Calculated properties

[DFT (PBE)] cubic rubidium hexaiodoplatinate (Rb2PtI6) in Fm-3m: mean electron effective mass = 0.38 m_e
[DFT (PBEsol)] β-InGaO3, +4.5% biaxial strain in the (010) plane: mean electron effective mass = 0.18 m_e
[DFT (PBE)] trigonal ordered Al0.5Ga0.5N in P3m1, -1% uniaxial strain along [1-100]: mean electron effective mass = 0.23 m_e
[DFT (PBEsol)] monoclinic Zn2HfSnN4 (zinc hafnium tin nitride) in Pc, +1.5% uniaxial strain along [010]: mean electron effective mass = 0.20 m_e
[DFT (r2SCAN)] tetragonal La2ScAlO6 (lanthanum scandium aluminum oxide) in I4/m, +0.8% biaxial strain in the (001) plane: mean electron effective mass = 0.69 m_e
[PW91] orthorhombic Ba3ZrTi2O9 (barium zirconium titanium oxide) in Cmmm, +1.6% uniaxial strain along [100], other dimensions held (remark: doubtful: the result may have an error that comes from the set-up or the analysis): mean electron effective mass = 0.67 m_e
[DFT (r2SCAN)] HfSiO4 in R-3m: mean electron effective mass = 0.65 m_e
[PBE+D3(BJ)] monoclinic SbTaF8 in C2/m (remark: doubtful): mean electron effective mass = 3.44 m_e
[DFT-LDA] magnesium oxide (MgO), +3% uniaxial strain along [111], other dimensions held: mean electron effective mass = 0.35 m_e
[DFT (PBE)] orthorhombic BaSrZr2O6 (barium strontium zirconium oxide) in Cmcm, +0.8% biaxial strain in the (001) plane: mean electron effective mass = 0.62 m_e
[r2SCAN+D3(BJ)] orthorhombic InBAsP in Pmn21: mean electron effective mass = 0.35 m_e
[SCAN] trigonal ordered Cd0.25Zn0.75O in P3m1: mean electron effective mass = 0.12 m_e